First-principles data

Compound; Symmetry; Functional; Result
TaCrIr2; I4/mmm; r²SCAN; "tantalum electric field gradient (Vzz) -6.31 ×10²¹ V/m²; asymmetry parameter of the electric field gradient at Ta 0.38; magnitude of CQ(Ta) 483 MHz; highest Ta NQR frequency 102 MHz"
Sr4PtAg3; Pmm2; r²SCAN; "platinum electric field gradient (Vzz) -12.4 ×10²¹ V/m²; asymmetry parameter of the electric field gradient at Pt 0.85"